Calculated properties

When a (20-1)-oriented surface of botallackite (dicopper chloride trihydroxide) (outermost layer 2 O, subsurface H) is calculated with r2SCAN+rVV10, the surface formation energy is 0.48 J/m².
We ran r2SCAN on a (31-1)-oriented surface of Co3In2O8 (C2/m) (outermost layer 2 O, subsurface Co) and found that its surface formation energy is 1.22 J/m².
We ran r2SCAN on the (001) surface of YInO3 (Pnma) (ending in O over 2 O and Y) and found that its surface formation energy is 1.44 J/m².
We ran r2SCAN+rVV10 on a (100)-oriented surface of HgSnS (P21/m) (outermost layer Hg, subsurface Sn) and found that its surface formation energy is 0.34 J/m².
When the (001) surface of Tm2Mo2C3 (C2/m) (ending in Tm over C) is calculated with r2SCAN, the surface formation energy is 1.73 J/m².
When a (100)-oriented surface of MoPt3Si4 (Pnma) (outermost layer 2 Si, subsurface MoPt3) is calculated with r2SCAN, the surface formation energy is 2.06 J/m².
When a (100)-oriented surface of red copper oxide (P21/m) (outermost layer a half-occupied layer of Cu, subsurface O) is calculated with r2SCAN, the surface formation energy is 0.49 J/m².
We ran r2SCAN on a (103)-oriented surface of BaNi2P2 (I4/mmm) (outermost layer Ni, subsurface BaP2) and found that its surface formation energy is 0.71 J/m².
When the (20-1) surface of Sr2Ca(BO3)2 (C2/m) (ending in O over B) is calculated with r2SCAN, the surface formation energy is 0.81 J/m².
When a (001)-oriented surface of CsBa2Cr2F11 (I4/mmm) (outermost layer a half-occupied layer of CsF, subsurface Cr) is calculated with r2SCAN+U, the surface formation energy is 0.53 J/m².
We ran r2SCAN+rVV10 on a (011)-oriented surface of Sc3Sb2Te (Immm) (outermost layer a half-occupied layer of Te, subsurface Sc) and found that its surface formation energy is 0.97 J/m².
We ran r2SCAN on the (001) surface of CaAuIn (Pnma) (ending in Ca over Au) and found that its surface formation energy is 0.93 J/m².